Computed values

crystal & symmetry & method & E$_f$ [eV/atom] \\
\hline
orthorhombic SnSiO$_4$ & #20 & PBEsol & -2.05 \\